Calculated properties

## InGaZnO$_4$ (amorphous, quench rate = 270 K/ps), hydroxyl's H at interstitial H (charge -1; with two electrons trapped on metals)
HSE06 on r2SCAN geometries results
remark: such values missed their lab check, which had only other elements; a learned potential made the glass; some sites may ionize in a larger cell; some sites aren't minima in HSE06; most sites include a lasting rearrangement of the glass; most sites are probably less stable than at charge +1
mean magnitude of the ²H quadrupolar coupling constant C_Q over the 6 sites whose O is bonded to 2 In and 1 Zn: 0.226 MHz
mean magnitude of the ²H quadrupolar coupling constant C_Q over the 5 sites whose O is bonded to 1 In and 2 Zn: 0.264 MHz